Computed values

bare Cu(111) versus amorphous Si2N2O with 1.7 NH2, 3.4 OH and 3.4 NH per nm², initial uptake of HfCl4 with no inhibitor, precursor at 10 Pa
functional: transition-state theory on rev-vdW-DF2//r2SCAN+rVV10 (no better than guessing on published processes)
remark: this method missed its lab check on sticking probabilities; first steps on ideal surfaces, not a film's selectivity; one patch of a glass that a learned potential made; the limits are for a further step that takes 1 s or no time; the slab has a lower form; this approach missed its lab check on selectivity; uptake on Si2N2O may be too high
lower limit of log_10[R_uptake(Cu(111))/R_uptake(Si2N2O)] at 150 °C: -8.8
lower limit of log_10[R_uptake(Cu(111))/R_uptake(Si2N2O)] at 250 °C: -10.1
lower limit of log_10[R_uptake(Cu(111))/R_uptake(Si2N2O)] at 350 °C: -10.7
upper bound of log_10(r_Cu(111)/r_Si2N2O), r = uptake rate, at 150 °C: 0.0
upper bound of log_10(r_Cu(111)/r_Si2N2O), r = uptake rate, at 250 °C: 0.1
upper bound of log_10(r_Cu(111)/r_Si2N2O), r = uptake rate, at 350 °C: 0.3